{"formula": "intermetallic NbV2In", "sg": "#123", "xc": "r2SCAN", "volume [Å³ per atom]": 17.2}
{"formula": "Na6SbO5I", "sg": "F-43m", "xc": "r2SCAN", "energy of formation [eV per atom]": -1.62}
{"formula": "rubidium plutonium tin chloride RbPuSnCl6", "sg": "#149", "xc": "r2SCAN+rVV10", "net moment [μB per atom]": 0.56}
{"formula": "cesium thallium chloride Cs2TlCl5", "sg": "#62", "xc": "r2SCAN + spin-orbit coupling", "valence spin splitting [meV]": 0.00, "valence spin splitting coefficient α [eV Å]": 0.00, "conduction spin splitting [meV]": 0.00, "conduction spin splitting coefficient α [eV Å]": 0.00}
{"formula": "calcium lanthanum copper telluride CaLaCuTe3", "sg": "#63", "xc": "r2SCAN+rVV10", "nearest neighbours (Cu–Te) [Å]": 2.63, "nearest neighbours (La–Te) [Å]": 3.17, "nearest neighbours (Ca–Te) [Å]": 3.22}
{"formula": "NiPtIrO6", "sg": "P-31c", "xc": "r2SCAN+U", "elastic constant (C11) [GPa]": 303, "elastic constant (C12) [GPa]": 134, "elastic constant (C13) [GPa]": 106, "elastic constant (C33) [GPa]": 168, "elastic constant (C44) [GPa]": 76.6, "elastic constant (C15) [GPa]": -27.4}
{"formula": "C19H15BBrNO2", "sg": "P-1", "xc": "r2SCAN+rVV10", "energy above hull [meV/atom]": 212, "cohesive energy [eV/atom]": 5.30, "density [g/cm³]": 1.59}
{"formula": "C28H28Br2N4O10Zn", "sg": "#2", "xc": "r2SCAN+rVV10 shifted to the HSE06 gap", "onset of direct absorption at 1 per μm [eV]": 3.95, "theoretical onset above band gap [eV]": 0.51, "onset of direct absorption at 10 per μm [eV]": 4.19, "direct absorption at 589 nm [per μm]": 0.00, "efficiency of an ideal solar cell 0.5 μm thick by direct absorption [%]": 0.5}
{"formula": "La8Po3O8Se", "sg": "#123", "xc": "r2SCAN", "electrons per atom (filled shells, O 2p)": 4.7, "band centre from the valence band top (filled shells, O 2p) [eV]": -3.73, "electrons per atom (filled shells, Se 4p)": 4.8, "band centre from the valence band top (filled shells, Se 4p) [eV]": -1.90}
{"formula": "intermetallic Nb3V4Fe2", "sg": "#2", "xc": "r2SCAN", "states at the Fermi level [per eV per atom]": 0.79}
{"formula": "YPdAgSi2", "sg": "I-4m2", "xc": "r2SCAN", "width of hyperbolic range [eV]": 0.00, "mean interband ε2 from 800 to 2500 nm": 21}
{"formula": "CeScCl5", "sg": "P21/m", "xc": "r2SCAN+U", "mean electron mass [electron masses]": 42.00}
{"formula": "strontium gold germanide Sr5Au4Ge", "sg": "#123", "xc": "r2SCAN", "reflectance (450 nm) [%]": 24, "reflectance (550 nm) [%]": 47, "reflectance (633 nm) [%]": 60, "reflectance (650 nm) [%]": 63}
{"formula": "C9H10N2S", "sg": "#2", "xc": "r2SCAN+rVV10", "elastic constant (C24) [GPa]": 1.0, "elastic constant (C25) [GPa]": -0.5, "elastic constant (C26) [GPa]": 0.7, "elastic constant (C34) [GPa]": -1.2, "elastic constant (C35) [GPa]": 3.1, "elastic constant (C36) [GPa]": -0.2}
{"formula": "intermetallic Sr4Al5", "sg": "#194", "xc": "r2SCAN", "wavelength (dip in reflectance) [nm]": 420, "reflectance (dip in reflectance) [%]": 47}
{"formula": "potassium holmium molybdenum oxide KHoMo2O8", "sg": "#60", "xc": "HSE06", "remark": "4f levels left out", "theoretical band gap [eV]": 4.99}